1. Cr-Mo compound CrMo3 [Fm-3m, No. 225], at 5 GPa: HSE06 computed VBM–CBM gap 0.00 eV
2. ordered Ga0.2Al0.8P0.8As0.2 [R3m, No. 160], at the lattice parameters of GaAl4P4Sb: TPSS computed VBM–CBM gap 1.55 eV